K2NbBr2Cl4 (C2/m) / r2SCAN+rVV10 / E_f -1.81 eV atom⁻¹